Computed values

Compound & System & Theory & Remark & Equilibrium charge state with EF = E_VBM of GaN [e] & Stable defect charge state at EF = EC of GaN [e] \\
\hline
SiO₂/GaN(11̄00) interface with a nearby nitrogen vacancy & d_int = 0.6 Å in GaN (interface #2), 1NN shell: 3 Ga, 1 Si & DFT-r2SCAN & one site in one model; shallow levels aren't counted; the defect moves or rebonds away from this site; includes a wider rearrangement of the stack & 3 & 1 \\
Al₂O₃/GaN(0001) interface with a nearby oxygen vacancy & z = 1.1 Å into the a-Al₂O₃ from interface 1, GaN Ga face (0001) against amorphous Al₂O₃, coordinated by 2 Al and 1 Ga & HISS & one site in one model; shallow levels aren't counted; includes a wider rearrangement of the stack; a lower structure may be missing & 2 & 0.00 \\
H interstitial near the interface of pseudomorphic Al₀.₂₅Ga₀.₇₅N with GaN(0001) & 5.0 Å into the Al0.25Ga0.75N from interface 1, the Ga face, (0001), of GaN against Al0.25Ga0.75N, bonded to 1 Ga + 1 N at charge +1, bonded to 1 Al + 2 Ga at charge -1 & HISS & one site in one model; shallow levels aren't counted & 1 & -1 \\
V_N near the interface of coherently strained Al₀.₅Ga₀.₅N on GaN(0001) & GaN (0001̄) N-face against Al₀.₅Ga₀.₅N, interface 2, 6.2 Å into GaN, site bonded to 4 Ga & TASK & one site in one model; shallow levels aren't counted & 1 & -1 \\
•Si≡N3 defect near the interface of Si₃N₄ on polar-face GaN & interface 2 between GaN (N face, (0001̄)) and amorphous Si₃N₄, 5.1 Å into the Si₃N₄ & TASK & one site in one model; shallow levels aren't counted & 1 & -1 \\